r2SCAN+rVV10 on r2SCAN geometries predicts that one impact of a neutral 25 eV Xe atom on amorphous SiO2 with 1.4 free OH per nm² (incident along the normal, on a line that passes 0.34 Å from O 0.6 Å below the top and 1.46 Å from Si 1.2 Å below the top, slab at 0 K) (remark: not checked against measurements; a longer run might end differently; one trajectory, not a mean; a learned potential made the glass) has a lasting energy change (of the relaxed slab holding the Xe and whatever left it, at rest, over the untouched slab and the free projectile) of -0.21 eV.

PBEsol on r2SCAN geometries gives one impact of a neutral 15 eV Ar atom on unterminated amorphous Al2O3 (incident along the surface normal, impact point 0.1 Å from the centre of the widest gap among the topmost atoms, path 0.60 Å from O at 1.6 Å below the top and 1.78 Å from Al at 1.7 Å below the top, substrate at 0 K) (remark: not checked against measurements; one trajectory, not a mean; a learned potential made the glass; too near zero to tell its sign) a lasting energy change (of the relaxed slab and whatever left it, at rest, over the untouched slab and the free projectile) of -0.02 eV.

PBEsol on r2SCAN geometries gives one impact of a neutral 50 eV Ar atom on fluorinated monoclinic HfO2(-111), with 18.3 F per nm² (incident along the normal, aimed at a point 0.1 Å from the middle of the widest gap between the top atoms, on a line that passes 1.73 Å from F 1.0 Å above the top and 1.85 Å from F 0.3 Å above the top, slab at 0 K) (remark: not checked against measurements; one trajectory, not a mean) a lasting energy change (of the relaxed slab and whatever left it, at rest, over the untouched slab and the free projectile) of 1.94 eV.

PBEsol on r2SCAN geometries predicts that one impact of a neutral 50 eV Ar atom on F/Si(100)-(2×1) (two F per dimer, one on each atom) (incident at 75° from the normal, on a line that passes 0.63 Å from F 1.5 Å above the top and 1.83 Å from F 1.5 Å above the top, slab at 0 K) (remark: not checked against measurements; an atom too slow to escape was removed all the same; one trajectory, not a mean) has a lasting energy change (of the relaxed slab and whatever left it, at rest, over the untouched slab and the free projectile) of 8.64 eV.